orthorhombic NbVReMoB$_4$ (Amm2), +1% isotropic strain within the (100) plane by DFT (r2SCAN) -> calculated band gap 0.0 eV
trigonal chromium bismuth telluride Cr$_2$BiTe$_6$ (P$\bar{3}$1m) by PBEsol+SOC -> calculated band gap 0.0 eV
tetragonal Rb$_2$TiBrCl$_5$ (I4mm) by AM05 -> calculated band gap 1.9 eV
triclinic intermetallic Fe$_{10}$CoPd (P$\bar{1}$) by DFT (r2SCAN) -> calculated band gap 0.0 eV
tetragonal lithium zinc oxide Li$_{10}$Zn$_4$O$_9$ (P4$_2$/nmc) by hybrid DFT (HSE06) -> calculated band gap 4.1 eV
monoclinic Mg$_2$Cd$_4$Se$_4$TeS (Cm), at the lattice parameters of Mg$_2$Zn$_4$Se$_4$TeS by DFT (r2SCAN) (remark: doubtful: a control may not isolate what it is meant to, or may not be quite as described) -> calculated band gap 1.7 eV
monoclinic Ga$_3$AlN$_2$As$_2$ (Pm), biaxially strained by +2% in the (001) plane, cell otherwise fixed by hybrid DFT (HSE06) -> calculated band gap 0.0 eV
monoclinic CsIBr (Cm), Cm ordered phase, 25% dissimilar pairs by hybrid DFT (HSE06) -> calculated band gap 2.8 eV
monoclinic PdS$_2$O$_5$ (C2/c), biaxially strained by +2.4% in the (010) plane, cell otherwise fixed by hybrid DFT (HSE06) -> calculated band gap 2.5 eV
monoclinic ordered ZrSi$_{1.25}$Ge$_{0.75}$ (Cm) by DFT-PBEsol -> calculated band gap 0.0 eV
monoclinic barium gallium silicide Ba$_3$Ga$_4$Si$_2$ (C2/m) by v2-sregTM -> calculated band gap 0.0 eV
orthorhombic intermetallic Fe$_7$Ni (Pmmm), -0.75% isotropic strain within the (001) plane by PBEsol+DMFT -> calculated band gap 0.0 eV